Computed values

[r2SCAN+D3(BJ)] Pt3SnS8 (P2/m): formation energy = -0.55 eV atom⁻¹